Relaxed structures from a DFT study of Si on Te's site in Bi3SbTe6 (R-3m)

They can include metastable forms and reference structures, such as a clean host or a free molecule. Learned potentials proposed many of the starting structures, and made any amorphous part.

A periodic cell (Bi18Sb6SiTe35, charge +4), relaxed in DD-RSH-CAM:
60
Lattice="-4.3691 -2.5225 -10.4233 8.7383 5.045 -10.4233 0 -15.1351 0" pbc="T T T"
Sb 4.392 -7.384 -18.961
Bi 4.275 -0.064 -18.74
Te 4.414 -10.116 -17.187
Te 2.266 -6.357 -17.124
Te 2.095 1.165 -17.081
Te 4.35 -2.564 -16.977
Si 4.361 -10.438 -14.614
Te -0.013 -5.109 -14.283
Te 0.037 -12.697 -14.164
Te 6.444 -8.854 -14.161
Te 2.298 -8.846 -14.164
Te 4.39 -5.151 -14.18
Te 2.174 -1.274 -14.174
Te 6.569 -1.277 -14.184
Bi -2.211 -11.377 -12.538
Bi 2.165 -3.883 -12.541
Bi -2.125 -3.797 -12.538
Bi 6.621 -3.846 -12.542
Sb 0.048 -0.04 -12.497
Bi 2.072 -11.326 -12.337
Bi -0.151 -7.496 -12.339
Sb 4.402 -7.491 -12.306
Bi 4.364 -0.26 -12.287
Bi 6.636 3.804 -12.286
Te -2.165 -13.905 -10.479
Te 0.037 -10.166 -10.479
Te -2.189 -6.336 -10.463
Te 4.375 -2.562 -10.48
Te 8.691 4.961 -10.483
Te -4.335 -10.131 -10.395
Te 4.369 -10.093 -10.373
Te 2.209 -6.325 -10.443
Te 6.537 -6.338 -10.448
Te 0.005 -2.595 -10.431
Te 2.182 1.226 -10.415
Te 6.573 1.227 -10.398
Bi 6.436 -8.939 -8.363
Sb 0.005 -5.077 -8.383
Bi -2.022 -1.369 -8.365
Bi 2.187 -1.323 -8.362
Sb 4.331 2.441 -8.419
Bi 0.039 -12.67 -8.313
Bi 2.167 -8.866 -8.317
Bi -2.236 -8.793 -8.286
Bi 4.35 -5.185 -8.264
Bi 6.537 -1.288 -8.336
Te -2.248 -11.412 -6.7
Te -2.105 -3.877 -6.715
Te 4.364 0.028 -6.652
Te 2.235 -11.431 -6.64
Te 0.008 -7.538 -6.623
Te 2.13 -3.846 -6.637
Te 0.023 -0.07 -6.592
Te 4.345 -7.64 -6.535
Te 0.037 -10.163 -3.864
Te 2.12 -6.278 -3.779
Te -0.032 -2.599 -3.765
Te 2.275 1.295 -3.762
Sb -0.028 -5.023 -2.151
Bi 0.166 -12.537 -1.923

A periodic cell (Bi18Sb6SiTe35, charge +3, net moment 1 μB), relaxed in DD-RSH-CAM:
60
Lattice="-4.3691 -2.5225 -10.4233 8.7383 5.045 -10.4233 0 -15.1351 0" pbc="T T T"
Sb 4.37 -7.523 -18.775
Bi 4.485 -0.064 -18.838
Te 2.195 -13.842 -17.241
Te 4.398 -9.99 -17.12
Te 2.273 -6.323 -17.058
Te 4.399 -2.499 -16.995
Si 2.51 -13.674 -14.616
Te 0.046 -5.046 -14.269
Te 0.108 -12.696 -14.172
Te 2.276 -8.813 -14.171
Te 6.524 -8.802 -14.18
Te 4.376 -5.106 -14.196
Te 6.608 -1.186 -14.165
Te 2.176 -1.15 -14.138
Bi 6.594 -3.76 -12.563
Bi 0.047 -7.567 -12.531
Sb 4.423 -7.556 -12.491
Bi -2.134 -3.826 -12.512
Bi 2.228 -11.302 -12.387
Bi 2.186 -3.935 -12.364
Bi 6.665 -11.251 -12.302
Bi -2.308 -11.243 -12.323
Sb -0.084 -0.062 -12.322
Bi 4.422 -0.105 -12.274
Te 4.401 -2.471 -10.464
Te -2.169 -13.877 -10.446
Te -4.339 -10.061 -10.45
Te 0.057 -10.091 -10.43
Te 4.363 -10.048 -10.411
Te -2.135 -6.306 -10.422
Te 2.222 -6.284 -10.433
Te 6.571 -6.243 -10.434
Te 0 -2.505 -10.442
Te 6.583 1.264 -10.391
Te 2.205 -13.848 -10.342
Sb 4.257 -12.656 -8.497
Bi 6.562 -8.689 -8.448
Sb 0.034 -5.068 -8.358
Bi -0.034 -12.613 -8.327
Bi 2.199 -8.857 -8.293
Bi -2.187 -8.835 -8.345
Bi 4.361 -5.103 -8.287
Bi 2.15 -1.274 -8.328
Bi -2.125 -1.228 -8.298
Bi 6.548 -1.191 -8.27
Te 2.246 -11.396 -6.651
Te -2.086 -3.801 -6.688
Te 4.352 0.105 -6.663
Te -2.231 -11.367 -6.605
Te 4.398 -7.558 -6.564
Te 0.013 -7.479 -6.631
Te 2.15 -3.805 -6.608
Te 0.004 -15.125 -6.55
Te 0.057 -10.043 -3.853
Te 2.13 -6.249 -3.751
Te -0.009 -2.547 -3.756
Te 2.254 -13.827 -3.703
Bi -0.002 -12.532 -2.08
Sb 0.024 -4.986 -2.057
Te -0.015 -15.135 -0.069

A periodic cell (Bi18Sb6SiTe35, charge +2), relaxed in DD-RSH-CAM:
60
Lattice="-4.3691 -2.5225 -10.4233 8.7383 5.045 -10.4233 0 -15.1351 0" pbc="T T T"
Sb 4.368 -7.514 -18.853
Bi 4.326 -0.063 -18.66
Te 4.288 -9.905 -17.1
Te 2.288 -6.31 -17.074
Te 4.419 -2.568 -17.016
Te 2.14 -13.871 -16.902
Te 5.994 1.693 -16.33
Si 3.786 1.977 -15.013
Te 0.016 -12.69 -14.253
Te 2.231 -8.77 -14.272
Te 6.535 -8.82 -14.173
Te 0.042 -5.063 -14.203
Te 4.363 -5.113 -14.163
Te 2.068 -1.375 -14.242
Te 6.636 -1.26 -14.231
Bi 2.411 -11.45 -13.021
Bi 4.298 0.044 -12.945
Sb 4.458 -7.615 -12.566
Bi -0.035 -7.594 -12.457
Bi -2.093 -3.825 -12.465
Bi 6.581 -3.763 -12.472
Sb 0.003 -0.049 -12.465
Bi -2.16 -11.335 -12.398
Bi 2.191 -3.797 -12.381
Bi 6.748 3.889 -12.219
Te 0.08 -10.15 -10.451
Te -2.192 -6.324 -10.453
Te -2.178 -13.943 -10.41
Te 4.36 -10.119 -10.426
Te 6.525 -6.329 -10.419
Te -0.014 -2.495 -10.409
Te 4.402 -2.471 -10.423
Te 2.254 1.288 -10.371
Te 2.164 -6.315 -10.314
Te 6.655 1.332 -10.258
Bi -2.104 -8.89 -8.459
Sb 0.254 -5.188 -8.513
Sb 4.203 2.39 -8.52
Bi -0.011 -12.627 -8.393
Bi 6.454 -8.773 -8.414
Bi 4.44 -4.969 -8.391
Bi 2.162 -1.293 -8.436
Bi 2.241 -8.92 -8.312
Bi 6.574 -1.242 -8.318
Bi -2.238 -16.314 -8.052
Te 2.216 -11.457 -6.653
Te -2.241 -11.397 -6.687
Te 0.064 -7.549 -6.714
Te 2.144 -3.846 -6.693
Te 4.329 0.044 -6.691
Te 4.369 -7.546 -6.606
Te 0.031 -15.11 -6.543
Te 0.04 -10.058 -3.804
Te 2.115 -6.285 -3.726
Te 0.039 -2.538 -3.703
Te 2.294 1.314 -3.74
Bi 0.055 -12.529 -2.06
Sb 0.049 -5.008 -2.009
Te 0.004 -15.127 -0.038
Te 0.016 -7.549 -0.033

A periodic cell (Bi18Sb6SiTe35, charge +1, net moment 1 μB), relaxed in DD-RSH-CAM:
60
Lattice="-4.3691 -2.5225 -10.4233 8.7383 5.045 -10.4233 0 -15.1351 0" pbc="T T T"
Sb 4.364 -7.573 -18.793
Bi 4.325 -0.09 -18.828
Te 2.25 -6.335 -17.098
Te 4.406 -2.552 -17.052
Te 4.347 -10.052 -17.025
Te 2.312 1.285 -16.904
Si 4.259 2.197 -15.332
Te 2.098 -1.294 -14.255
Te 0.056 -12.664 -14.164
Te 2.238 -8.809 -14.174
Te 0.021 -5.028 -14.227
Te 6.632 -1.266 -14.245
Te 6.497 -8.795 -14.127
Te 4.349 -5.095 -14.133
Bi 4.369 0.263 -13.153
Bi 2.314 -11.362 -12.604
Sb -0.016 -15.134 -12.478
Bi -0.012 -7.553 -12.491
Sb 4.401 -7.565 -12.479
Bi -2.136 -3.818 -12.471
Bi -2.169 -11.343 -12.436
Bi 6.565 -3.775 -12.412
Bi 2.186 -3.747 -12.4
Bi 6.659 -11.253 -12.235
Te 0.119 -10.145 -10.493
Te 8.705 -10.088 -10.463
Te -2.168 -13.896 -10.444
Te -4.357 -10.113 -10.416
Te 4.352 -10.09 -10.379
Te -2.195 -6.326 -10.435
Te 6.538 -6.322 -10.409
Te -0.047 -2.515 -10.404
Te 4.364 -2.461 -10.42
Te 6.55 1.265 -10.38
Te 2.104 -6.287 -10.324
Te 2.228 1.267 -10.348
Sb 4.21 2.397 -8.527
Bi 0.01 -12.634 -8.403
Bi -2.161 -8.882 -8.401
Sb 0.075 -5.118 -8.426
Bi 4.375 -4.969 -8.442
Bi 2.136 -1.312 -8.381
Bi 6.558 -1.262 -8.355
Bi 2.225 -8.85 -8.305
Bi 6.494 -8.79 -8.295
Bi -2.174 -16.362 -8.205
Te -2.251 -11.401 -6.665
Te 2.225 -11.437 -6.668
Te 0.015 -7.513 -6.674
Te 2.118 -3.84 -6.671
Te 4.331 0.038 -6.694
Te 0.002 -15.118 -6.559
Te 4.36 -7.523 -6.584
Te -2.349 -3.704 -6.459
Te 0.01 -10.058 -3.806
Te 2.265 -13.825 -3.74
Te 2.117 -6.272 -3.748
Te -0.041 -2.563 -3.71
Bi 0.036 -12.512 -2.053
Sb -0.001 -5.028 -2.03

A periodic cell (Bi18Sb6SiTe35), relaxed in DD-RSH-CAM:
60
Lattice="-4.3691 -2.5225 -10.4233 8.7383 5.045 -10.4233 0 -15.1351 0" pbc="T T T"
Te 4.381 -12.593 -20.773
Te 4.37 -5.059 -20.781
Sb 4.383 -7.269 -18.956
Bi 4.312 -0.058 -18.9
Te 2.234 -6.256 -17.179
Te 2.085 1.162 -17.103
Te 4.351 -2.502 -17.037
Te 4.353 -10.882 -16.39
Te 2.115 -1.2 -14.262
Te 6.624 -1.225 -14.294
Te 0.017 -12.643 -14.196
Si 4.394 -12.373 -14.205
Te 2.242 -8.757 -14.23
Te 6.535 -8.755 -14.203
Te 4.35 -5.071 -14.168
Te -0.007 -5.004 -14.202
Bi 4.38 0.233 -12.913
Bi 2.322 -11.329 -12.654
Bi 6.46 -11.313 -12.615
Bi 0.043 -7.533 -12.487
Bi 6.545 -3.796 -12.471
Bi -2.168 -3.721 -12.451
Sb 0.026 -15.056 -12.434
Bi -2.135 -11.363 -12.437
Sb 4.399 -7.514 -12.45
Bi 2.191 -3.735 -12.438
Te 2.193 -13.85 -10.475
Te 2.203 -6.286 -10.475
Te 6.536 -6.284 -10.482
Te 4.358 -2.452 -10.454
Te 6.533 1.284 -10.453
Te -2.164 -13.873 -10.441
Te -0.012 -10.054 -10.393
Te 4.444 -10.032 -10.376
Te -2.2 -6.321 -10.437
Te -0.061 -2.491 -10.38
Bi 0.009 -12.648 -8.451
Bi 4.368 -4.978 -8.468
Sb 4.334 -12.609 -8.442
Bi -2.121 -8.778 -8.378
Bi 2.229 -8.828 -8.375
Sb 0.023 -5.043 -8.4
Bi 2.133 -1.218 -8.42
Bi 6.516 -1.142 -8.383
Bi 6.516 -8.924 -8.264
Bi -2.247 -1.4 -8.205
Te -2.253 -11.361 -6.718
Te 2.227 -11.384 -6.706
Te 0.047 -7.496 -6.656
Te -2.095 -3.929 -6.668
Te 2.16 -3.786 -6.713
Te 4.33 0.101 -6.684
Te 0.015 -15.122 -6.594
Te 4.352 -7.527 -6.613
Te 0.015 -10.091 -3.779
Te 2.136 -6.261 -3.768
Te 0.006 -2.535 -3.812
Te 2.242 -13.812 -3.737
Sb 0.009 -4.934 -2.167
Bi 0.014 -12.58 -2.018

A periodic cell (Bi18Sb6SiTe35, charge -1, net moment 1 μB), relaxed in DD-RSH-CAM:
60
Lattice="-4.3691 -2.5225 -10.4233 8.7383 5.045 -10.4233 0 -15.1351 0" pbc="T T T"
Te 4.372 -5.074 -20.831
Te 4.343 2.507 -20.807
Bi 4.339 -0.032 -18.796
Sb 4.352 -7.58 -18.732
Te 2.228 -6.322 -17.089
Te 4.36 -10.077 -17.021
Te 4.368 -2.544 -17.044
Te 2.176 1.255 -17.036
Si 4.367 2.52 -14.334
Te 0.011 -12.692 -14.198
Te 2.25 -8.786 -14.206
Te 6.478 -8.795 -14.183
Te -0.012 -5.032 -14.196
Te 2.123 -1.215 -14.199
Te 6.625 -1.228 -14.209
Te 4.357 -5.12 -14.143
Bi 2.372 -11.431 -12.736
Bi 4.396 0.2 -12.742
Bi 6.364 3.673 -12.743
Bi 0.011 -7.571 -12.455
Bi 6.558 -3.774 -12.45
Bi -2.157 -11.357 -12.44
Sb 4.371 -7.572 -12.407
Bi -2.191 -3.781 -12.429
Bi 2.193 -3.758 -12.439
Sb 0.039 0.023 -12.413
Te -2.188 -13.889 -10.414
Te 0.011 -10.107 -10.421
Te 4.375 -10.095 -10.406
Te -2.189 -6.325 -10.42
Te 2.157 -6.29 -10.405
Te 6.536 -6.302 -10.419
Te -0.015 -2.519 -10.41
Te 4.359 -2.506 -10.417
Te 2.219 1.279 -10.387
Te 6.554 1.267 -10.41
Bi 0.013 -12.666 -8.411
Bi -2.153 -8.869 -8.41
Bi 2.227 -8.847 -8.412
Bi 6.51 -8.839 -8.366
Bi 4.35 -4.997 -8.416
Bi -2.263 -1.306 -8.384
Bi 2.143 -1.227 -8.403
Bi 6.558 -1.218 -8.41
Sb 4.375 2.526 -8.368
Sb -0.022 -5.053 -8.305
Te -2.236 -11.394 -6.661
Te 2.246 -11.395 -6.684
Te 0.008 -7.523 -6.663
Te 2.121 -3.808 -6.658
Te 4.363 0.073 -6.681
Te -0.016 -15.143 -6.618
Te 4.35 -7.56 -6.618
Te -2.182 -3.796 -6.595
Te 0.004 -10.107 -3.773
Te -0.008 -2.603 -3.76
Te 2.116 -6.279 -3.723
Te 2.255 1.302 -3.699
Bi -0.002 -12.62 -2.008
Sb -0.003 -5.039 -1.984

A periodic cell (Bi18Sb6SiTe35, charge -2), relaxed in DD-RSH-CAM:
60
Lattice="-4.3691 -2.5225 -10.4233 8.7383 5.045 -10.4233 0 -15.1351 0" pbc="T T T"
Te 4.37 -5.067 -20.829
Te 4.353 2.511 -20.809
Bi 4.337 -0.032 -18.797
Sb 4.349 -7.6 -18.739
Te 2.231 -6.331 -17.088
Te 2.156 1.243 -17.051
Te 4.363 -10.07 -17.023
Te 4.369 -2.534 -17.04
Si 4.39 2.534 -14.42
Te 0.019 -12.703 -14.189
Te 2.27 -8.793 -14.202
Te 6.466 -8.79 -14.181
Te 0.003 -5.039 -14.189
Te 2.118 -1.201 -14.189
Te 6.627 -1.208 -14.2
Te 4.361 -5.098 -14.141
Bi 2.451 -11.464 -12.726
Bi 4.404 0.285 -12.727
Bi 6.335 3.655 -12.72
Bi 0.035 -7.571 -12.452
Bi -2.134 -11.365 -12.439
Sb 4.379 -7.567 -12.427
Bi -2.198 -3.786 -12.434
Bi 6.57 -3.755 -12.449
Bi 2.2 -3.734 -12.44
Sb 0.037 0.021 -12.42
Te -2.191 -13.891 -10.409
Te 0.01 -10.103 -10.4
Te 4.374 -10.096 -10.405
Te -2.184 -6.314 -10.415
Te 2.168 -6.296 -10.408
Te 6.548 -6.306 -10.415
Te -0.016 -2.523 -10.409
Te 4.364 -2.509 -10.4
Te 2.197 1.267 -10.401
Te 6.551 1.266 -10.404
Bi 0.011 -12.659 -8.404
Bi -2.149 -8.878 -8.423
Bi 2.218 -8.838 -8.403
Bi 6.512 -8.845 -8.374
Bi 4.345 -4.992 -8.425
Bi -2.259 -1.307 -8.389
Bi 2.149 -1.23 -8.403
Bi 6.564 -1.23 -8.402
Sb 4.372 2.523 -8.375
Sb -0.036 -5.048 -8.318
Te -2.235 -11.386 -6.664
Te 2.24 -11.39 -6.677
Te 0.004 -7.517 -6.666
Te 2.131 -3.813 -6.664
Te 4.364 0.067 -6.676
Te 4.361 -7.564 -6.618
Te -2.168 -3.804 -6.6
Te -0.017 -0.01 -6.616
Te 0.008 -10.094 -3.766
Te -0.009 -2.621 -3.757
Te 2.135 -6.289 -3.717
Te 2.229 1.285 -3.71
Bi -0.008 -12.627 -2.011
Sb 0.006 -5.04 -2.003

A periodic cell (Bi18Sb6SiTe35), relaxed in r2SCAN+rVV10 with forces of up to 0.21 eV/Å left:
60
Lattice="-4.3691 -2.5225 -10.4233 8.7383 5.045 -10.4233 0 -15.1351 0" pbc="T T T"
Te 4.387 -12.584 -20.766
Te 4.372 -5.078 -20.757
Sb 4.38 -7.305 -18.924
Bi 4.312 -0.059 -18.918
Te 2.23 -6.268 -17.158
Te 2.067 1.148 -17.114
Te 4.351 -2.503 -17.04
Te 4.361 -10.867 -16.362
Te 2.101 -1.208 -14.265
Te 6.628 -1.237 -14.284
Te 0.008 -12.646 -14.198
Si 4.391 -12.363 -14.227
Te 2.241 -8.735 -14.237
Te 6.536 -8.736 -14.208
Te 4.352 -5.072 -14.175
Te -0.004 -4.998 -14.2
Bi 4.374 0.239 -12.939
Bi 2.317 -11.326 -12.668
Bi 6.459 -11.304 -12.622
Bi 0.032 -7.54 -12.49
Bi 6.541 -3.808 -12.462
Sb 0.024 -15.054 -12.418
Bi -2.137 -11.363 -12.427
Sb 4.4 -7.503 -12.434
Bi -2.171 -3.715 -12.445
Bi 2.199 -3.733 -12.434
Te 2.191 -13.852 -10.472
Te 2.207 -6.289 -10.483
Te 6.535 -6.288 -10.491
Te 4.359 -2.449 -10.457
Te 6.526 1.288 -10.451
Te -2.16 -13.874 -10.445
Te -0.01 -10.055 -10.391
Te 4.447 -10.031 -10.368
Te -2.202 -6.316 -10.444
Te -0.059 -2.487 -10.376
Bi 0.013 -12.645 -8.459
Bi 4.371 -4.965 -8.48
Sb 4.318 -12.617 -8.447
Bi -2.111 -8.771 -8.38
Bi 2.226 -8.829 -8.374
Sb 0.038 -5.052 -8.41
Bi 2.138 -1.218 -8.423
Bi 6.512 -1.144 -8.379
Bi 6.514 -8.923 -8.264
Bi -2.243 -1.405 -8.2
Te -2.255 -11.356 -6.709
Te 2.222 -11.382 -6.698
Te 0.055 -7.494 -6.651
Te -2.071 -3.949 -6.682
Te 2.159 -3.792 -6.707
Te 4.323 0.101 -6.68
Te 0.018 -15.119 -6.599
Te 4.348 -7.524 -6.617
Te 0.016 -10.092 -3.781
Te 2.129 -6.258 -3.773
Te 0.009 -2.532 -3.815
Te 2.253 -13.809 -3.743
Sb 0.009 -4.928 -2.172
Bi 0.017 -12.585 -2.018
